According to r2SCAN+D3(BJ), ScVP2O8 [C2/m] has a largest single-site spin moment (m_max) of 1.623 μB.
According to PBEsol, cubic NaMoF₆(001) surface [Fm3̄m, No. 225] (thickness t = 4.2 Å) has a largest single-site spin moment (m_max) of 0.811 μB.
According to PBEsol+U, monoclinic BaTiF₅ [C2/c, No. 15] has a largest single-site spin moment (m_max) of 0.918 μB.
At the HSE06 level, Mn8N [Fm-3m] shows a largest single-site spin moment (m_max) of 4.053 μB.
At the PBEsol level, tetragonal Na₂SrCoO₄(100) surface [I4̄, No. 82] (thickness t = 14.2 Å) shows a largest single-site spin moment (m_max) of 1.912 μB.
At the LDA level, a 2D sheet of monoclinic MnRhCl₆ [C2, No. 5] (1L) shows a largest single-site spin moment (m_max) of 3.547 μB.
At the r2SCAN level, a S-for-I substitution in rhombohedral CaI₂ (calcium iodide) [R3̄m, No. 166] (1 out of 24) (remark: doubtful: differences from other cells or methods may come from unequal k-meshes, smearings or other settings) shows a largest single-site spin moment (m_max) of 0.679 μB.
At the HSE06 level, Ir substituting for Si in alpha-cristobalite SiO2 [P41212] (1 in 8) (remark: doubtful) shows a largest single-site spin moment (m_max) of 1.505 μB.
At the PBEsol level, rhombohedral ZnMoF₆(112̄0) surface [R3̄, No. 148] (thickness t = 5.2 Å) shows a largest single-site spin moment (m_max) of 1.112 μB.
According to SOGGA, rhombohedral NiSnO₃ (nickel stannate) [R3̄, No. 148] has a largest single-site spin moment (m_max) of 1.560 μB.
At the HSEsol level, tetragonal Pd₃NiCu₂ [P4/mmm, No. 123] shows a largest single-site spin moment (m_max) of 1.257 μB.
According to TASK, monoclinic Na₂CoF₂Cl₂ [C2/m, No. 12] has a largest single-site spin moment (m_max) of 2.713 μB.
According to N12-SX, trigonal Sr₃NbFe₂O₉ [P3̄m1, No. 164] has a largest single-site spin moment (m_max) of 3.824 μB.
At the TASK level, a neutral Cr interstitial in K2NaCrH6 [Fm-3m] (30-atom cell) shows a largest single-site spin moment (m_max) of 4.323 μB.
At the r2SCAN level, the (0001) surface of FeCo3Ni3 [P63/m] (10.0 Å film) shows a largest single-site spin moment (m_max) of 3.149 μB.
According to LDA, a neutral Hg-on-S antisite defect (site 1 of 4) in rhombohedral Cd₆HgS₄Se₃ [R3m, No. 160] (calculated in a cell of 42 atoms) has a largest single-site spin moment (m_max) of 0.000 μB.